Computed values

HSE06 predicts that the (101) facet of Hf5Ru4Ni (space group P4/mmm, #123) (12.5 Å film) (remark: doubtful: it includes the strain energy of another functional's geometry) has a surface energy σ of 2.76 J/m2.
LDA predicts that the (100) facet of Cr8N (space group P42/mnm, #136) (4.1 Å film) (remark: doubtful: it includes the strain energy of another functional's geometry) has a surface energy σ of 3.54 J/m2.
LDA gives the (010) facet of Zr2N2O (space group C2/m, #12) (8.5 Å film) (remark: doubtful: it includes the strain energy of another functional's geometry) a surface energy σ of 1.48 J/m2.
HSE06 gives the (001) facet of Mg2Y (space group I41/amd, #141) (13.8 Å film) (remark: doubtful: it includes the strain energy of another functional's geometry) a surface energy σ of 0.89 J/m2.
HSE06 predicts that the (101) facet of YB4 (space group P4/mbm, #127) (5.2 Å film) (remark: doubtful: it includes the strain energy of another functional's geometry) has a surface energy σ of 2.46 J/m2.
LDA predicts that the (010) facet of PbHfO3 (space group P21/m, #11) (10.3 Å film) (remark: doubtful: it includes the strain energy of another functional's geometry) has a surface energy σ of 0.99 J/m2.
LDA gives the (110) facet of Heusler TiFe2Si (6.0 Å film) (remark: doubtful: it includes the strain energy of another functional's geometry) a surface energy σ of 3.07 J/m2.
PET-OMat-S (machine-learned potential) gives the (100) surface of MoCo2Ni (space group I-4m2) (7.1 Å film) a surface energy σ of 2.74 J/m2.
PBEsol predicts that the (101) facet of ordered MgIn0.8Al0.2 (space group P4/mmm, #123) (9.4 Å film) has a surface energy σ of 0.77 J/m2.
r2SCAN gives the (100) surface of Ba2Au5Ga (space group I4mm) (13.0 Å film) (remark: doubtful: the cells may differ in a second way, such as a distortion that only some of them made, so their differences needn't come from the stated change) a surface energy σ of 0.70 J/m2.
PBEsol predicts that the (110) facet of AgP3O8 (space group C2/m, #12) (8.2 Å film) has a surface energy σ of 0.15 J/m2.
rev-vdW-DF2 gives the (0001) surface of Pd3In (space group P63/mmc) (6.8 Å film) (remark: doubtful: it includes the strain energy of another functional's geometry) a surface energy σ of 1.44 J/m2.
HSE12+SOC predicts that the (010) facet of Pb3SnSSe3 (space group Cm, #8) (10.6 Å film) (remark: doubtful: it includes the strain energy of another functional's geometry) has a surface energy σ of 0.27 J/m2.
EAM (force field) gives the (110) surface of Ti4TaAl5 (space group P4/mmm) (5.9 Å film) a surface energy σ of 1.16 J/m2.
r2SCAN predicts that the (110) facet of full-Heusler Sr2AuBi (5.6 Å film) has a surface energy σ of 0.53 J/m2.
r2SCAN gives the (11-20) facet of ordered Sn0.25Ge0.75 (space group R-3, #148) (5.2 Å film) a surface energy σ of 0.63 J/m2.